{"compound": "Mo(cht)(CO)3-dosed a-HfO2, 6.7 OH/nm², i.e. Mo(cht)(CO)3 → Mo(cht)(CO)2* + CO", "system": "reaction Mo(cht)(CO)2* + H2 → Mo(cht)(CO)(H2)* + CO (with further changes of bonds), 1.19 nm² periodic slab model", "method": "optB88-vdW//r²SCAN+rVV10", "remark": "not checked against measurements; one patch of a glass that a learned potential made; the precursor's own reaction is doubtful; the reference surface relaxed to a lower form; the surface rearranged as it relaxed", "adsorbed-product state energy with respect to the isolated reactants [eV]": 1.44}
{"compound": "amorphous SiO2 with 4.1 OH per 100 Å² of surface", "system": "reaction O-H* + Co(iPr-amd)2 → O-Co(iPr-amd)* + HiPr-amd (Co(iPr-amd)2 = bis(N,N'-diisopropylacetamidinato)cobalt) at a full inhibitor layer of (dimethylamino)trimethylsilane (bound by SiMe3(NMe2) + H* → SiC3H9* + C2H7N; 2.8 per nm²), 1.45 nm² periodic slab model", "method": "HSE06-D3(BJ)//r²SCAN+rVV10", "remark": "not checked against measurements; one patch of a glass that a learned potential made; the slab has a lower form", "reaction energy including product desorption, relative to the separated reactants [eV]": 0.81}
{"compound": "TiN(111), with a full layer of NH in the places of the next N", "system": "reaction N-H* + Ru(dmbd)(CO)3 → N-Ru(CO)3(dmbd·H)* (Ru(dmbd)(CO)3 = tricarbonyl(2,3-dimethylbutadiene)ruthenium), 0.93 nm² cell", "method": "optB88-vdW//r²SCAN+rVV10", "remark": "not checked against measurements; the path was followed in a higher electronic state", "reaction energy to the adsorbed products relative to the separated reactants (annealed surface) [eV]": 0.48}
{"compound": "pristine Ru(0001)", "system": "reaction [C8H17S]* + Ru(tmm)(CO)3 → [C8H17S]Ru(tmm)(CO)2* + CO (Ru(tmm)(CO)3 = tricarbonyl(trimethylenemethane)ruthenium) at a full inhibitor layer of 1-octanethiol (bound by OctSH → C8H17S* + ½ H2; 5.7 per nm²), less one molecule per cell,, 1.57 nm² periodic slab model", "method": "r²SCAN+rVV10", "remark": "not checked against measurements; the reference layer relaxed to a lower form", "reaction energy including product desorption, relative to the separated reactants [eV]": 0.40}